formula	case	method	remark	adsorption energy, negative when adsorption is favourable [eV]
Cl$_2$ adsorption on the bare alpha-quartz SiO$_2$(0001) slab capped by siloxane bridges	intact molecule, surface coverage 0.70 nm^-2	HSE06-D3//r2SCAN+rVV10	not checked against measurements	-0.24